Computed values

Compound, Space group, Case, Method, Remark, Result
zinc-blende BP, F-43m, "Sb on B's site, charge +1, 1 unpaired electron", GGA-PBEsol, "from a small supercell, whose images affect the defect strongly", shortest Sb–P distance around Sb (×4) 2.37 Å; Sb–P bond-stretching force constant (4 nearest P neighbours) 13.8 eV/Å²
zinc-blende InP, -, "Sb_In, q = +1, 1 unpaired spin", GGA-PBEsol, "from a small supercell, whose images affect the defect strongly", shortest Sb–P distance around Sb (×3) 2.61 Å; Sb–P bond-stretching force constant (3 nearest P neighbours) 4.4 eV/Å²; distance between Sb and its 4th closest P neighbour 2.61 Å; Sb–P stretching force constant for the 4th nearest P atom 4.8 eV/Å²